Calculated properties

- Hf3Si(110) (Pm-3m), half a layer of Hf termination above HfSi: r2SCAN work function 3.3 eV
- BaSr2O3 (Immm), substitutional Li on the Sr site: r²SCAN with HSE06 band edges (remark: further charges may be stable) zero phonon line (electron capture at charge 0) 3.41 eV, relaxation energy (electron capture at charge 0) 0.79 eV, mean phonon energy (electron capture at charge 0) 39 meV, lower bound on the Huang Rhys factor (electron capture at charge 0) 20.3, classical barrier to nonradiative capture (electron capture at charge 0) 2.18 eV, emission peak if radiative (electron capture at charge 0) 2.62 eV
- monoclinic Ga2O3, substitutional Cl on the O site next to substitutional S on the O site: HSE06 binding energy (positive if they attract) (Cl_O(+1) + S_O(+2) → Cl_O–S_O(+3)) -0.42 eV, binding energy (positive if they attract) (Cl_O(+1) + S_O(0) → Cl_O–S_O(+1)) 0.01 eV
- GdInO3(21-30) (P6_3cm), half a layer of O termination above 0.5 In (out of GdInO), half a layer of O, GdIn0.5O2 (out of GdInO3) and GdInO3, from the bulk band edges: HSE06 ionization energy 6.4 eV
- Rb2CoCl4 (Pnma), (001) surface, ending in Rb over 2 Cl, pattern: 2 of 2 that end so, from the bulk band edges: HSE06 ionization energy 6.6 eV
- α-quartz GeO2, substitutional Hf on the Ge site next to a Ge vacancy: HSE06 (remark: Hf_Ge–v_Ge(-2) can rearrange into a lower defect) transition level above valence band (-1/-2) 4.51 eV, transition level below conduction band (-1/-2) 0.96 eV
- Ge2MoO6(11-1) (C2/c), O termination above Ge, from the bulk band edges: r²SCAN+U ionization energy 6.4 eV
- CaGa2 (P63/mmc), (10-10) surface, ending in Ga over Ga and, on the other side, ending in Ca over Ga: r2SCAN mean surface energy 1.25 J/m², mean tensile surface stress averaged over directions 0.4 N/m